[r2SCAN meta-GGA] AlHf₄C₂ (Cmcm): bandwidth of hyperbolic dispersion = 0.00 eV, C* (CIE L*C*h) = 3, L* value = 71, colour coordinate a* = 2, yellowness (b*) = -1, smallest principal value of ħω_p = 2.86 eV
[derived from AMSET without the carriers' screening of phonons (r²SCAN's bands fitted to HSE06's, with spin-orbit coupling), and from the phonons' Boltzmann equation (r²SCAN)] Sn₂Ni₂NbY (R3m): maximum p-type thermoelectric figure of merit at 600 K (κL scaled from 300 K) = 0.509